DFT results

cyclo[CCCH₂CH₂CH(O)CH]* → CCH₂CH₂CH(O)CHC* on Ru(0001) | optB88-vdW//rev-vdW-DF2 (remark: not checked against measurements) | reaction energy (each species adsorbed separately): -0.94 eV
reaction TiBr* + H* → Ti* + HBr* on Si-terminated TiSi(210) (axes b < c < a) | RPBE//rev-vdW-DF2 (remark: no saddle, and the path may rise further) | energy of the proposed path's top above the separately adsorbed reactants: 2.35 eV
gallium mononitride (GaN) [P6₃mc], wurtzite structure, under a constant hydrostatic pressure of 4 GPa, in tension along [2-1-10], other stresses relaxed, stress and strain counted from the hydrostatic state | r2SCAN meta-GGA | transverse strain (along [0001], at 26.2% tensile strain): -5.8 %
amorphous HfAl2O5, reaction Hf-O + H2O → Hf-OH + H-O of one molecule with one Hf-O bond, at one 2 Å bond picked as typical, with the attacked Hf bonded to 7 O, and the leaving O to 1 Al and 2 Hf at angles of 103° and 121° to the bond | PBE0-D3(BJ) on r2SCAN+rVV10 geometries (remark: a learned potential made the glass; the attacked bond doesn't fully break) | calculated gap of the cell at Γ (at the transition state): 6.61 eV | calculated gap of the cell at Γ (in the product): 6.52 eV
a-In–Ga–Zn–O with cation ratio In:Ga:Zn = 5:1:3, O atom (neighbours Ga at 1.95 Å (which has 4 O), In at 2.10 Å (6 O), In at 2.12 Å (6 O); 3.27 Å from the defect) at an O vacancy (charge 0; the missing O was bonded to 1 Ga and 2 Zn; nearest metals Ga at 1.6 Å, Zn at 1.7 Å, Zn at 1.7 Å, Zn at 3.0 Å and Zn at 3.2 Å) | r2SCAN meta-GGA (remark: not checked against measurements; a learned potential made the glass; with the core hole its sign may differ) | initial-state O 1s binding-energy shift (relative to its element's mean in the defect-free film): -0.05 eV | initial-state O 1s binding-energy shift (relative to the same atom without the defect): -0.20 eV
amorphous In-Zn mixed oxide with a molar In-to-Zn ratio of 1:5, O atom (bonded to 2 In and 3 Zn at 1.95 to 2.52 Å), defect-free, quenched sample 1 | r2SCAN with semicore states (remark: such values missed their lab check; a learned potential made the glass) | quadrupole coupling C_Q of ¹⁷O: -1.69 MHz
Cl/Si(001)-(2×1), Cl-covered everywhere but the reaction site, reaction PH2C(CH3)3(g) → PHC(CH3)3* + H* (dissociative adsorption) at the two atoms of one dimer (bare Si and bare Si), 2.36 nm² cell | r2SCAN+rVV10 (remark: this method missed its lab check on barriers) | activation barrier (from the adsorbed state): 0.89 eV | transition-state energy (relative to the separated reactants): -1.17 eV | reverse barrier: 1.23 eV
Br adsorbed on clean Cu(100), coverage 11.8 nm⁻², 1.01 nm² cell | r2SCAN+rVV10 (remark: a rebuilt layer, which a real surface needn't reach) | number of broken back bonds in the cell: 20
wurtzite aluminium nitride [P6₃mc], mercury incorporated on the aluminum sublattice (HgAl), net spin 2 μB at charge +1 and 1 μB at charge 0 | HISS | mass-weighted displacement ΔQ between the charge states (+1/0): 2.67 amu^½ Å | largest displacement of an atom between the charge states (+1/0): 0.17 Å
gaseous Rh(acac)(C4H6), name: (acetylacetonato)(butadiene)rhodium | r2SCAN-D4//ωB97X-D3(BJ) (remark: not checked against measurements) | vertical ionization energy: 7.26 eV | adiabatic ionization energy: 7.08 eV | adiabatic electron affinity: 0.30 eV | anion vertical detachment energy: 1.07 eV
substitutional Ti at a top-layer Al site of the Al-terminated RuAl(100) surface | RPBE on rescaled rev-vdW-DF2 geometries (remark: the same calculation in rev-vdW-DF2 missed its lab check on pure metals) | substitution energy (Ti taken from solid Ti, Al returned to solid Al): -0.23 eV | segregation energy (from the like site 5.8 Å deep, negative if this site is favored): 0.36 eV
amorphous-phase Ga₂O₃, Ga atom (neighbours O at 1.82, 1.92, 1.94 and 1.95 Å; H at 1.77 Å; nearest metal Ga at 3.10 Å; 1.77 Å from the defect) at interstitial H (charge 0; as H on metal; nearest metals Ga at 1.8 Å, Ga at 2.3 Å, Ga at 2.7 Å, Ga at 3.0 Å and Ga at 3.0 Å) | HSE06 on r2SCAN geometries (remark: a learned potential made the glass; this form is never the stable one in HSE06) | net s spin on the atom (in its PAW sphere): -0.005 electrons | net p spin on the atom (in its PAW sphere): 0.004 electrons | net d spin on the atom (in its PAW sphere): 0.020 electrons
aqueous cleavage of the Si-N bond of Si(OPO(OH)2)(OH)2-NHSiH3 (a cluster model of nitride in phosphoric acid) by water (helped by H3PO4), 3 further explicit waters, etchant at 1 mol/L, associative path | B3LYP-D4/C-PCM (remark: this method missed its lab check; ωB97M-V's Si-N barriers are far below those from measured etch rates) | Gibbs energy rise at 25 °C (between the two points that set ωB97M-V's barrier): -1.5 kJ/mol
a-Al₂O₃ with an OH site density of 7.2 sites/nm², tricarbonyl(trimethylenemethane)ruthenium adsorbed on a full inhibitor layer of acetylacetone (enol) (bound by Hacac + OH* → C5H7O2* + H2O; 3.6 per nm²), less one molecule per cell,, 1.11 nm² cell, gas at 10 Pa | transition-state theory on ωB97M-V//r2SCAN+rVV10 (remark: not checked against measurements; one patch of a glass that a learned potential made; the slab has a lower form; with estimated vibrations) | log10 of the equilibrium fractional coverage by the intact molecule, ignoring reactions (250 °C): -9.4
gaseous IrOBr2⁻, triplet, anion of: dibromooxoiridium | ωB97X-D3(BJ) | harmonic wavenumber (mode 1 of 6 in ascending order): 68 cm-1 | harmonic wavenumber (mode 2 of 6 in ascending order): 96 cm-1 | harmonic wavenumber (mode 3 of 6 in ascending order): 101 cm-1 | harmonic wavenumber (mode 4 of 6 in ascending order): 213 cm-1 | harmonic wavenumber (mode 5 of 6 in ascending order): 237 cm-1 | harmonic wavenumber (mode 6 of 6 in ascending order): 981 cm-1
reaction MoI* → Mo* + I* on Mo/N-terminated β-Mo2N(001) | optB88-vdW//rev-vdW-DF2 (remark: the same calculation in rev-vdW-DF2 missed its lab check) | activation barrier from the adsorbed reactant: 0.14 eV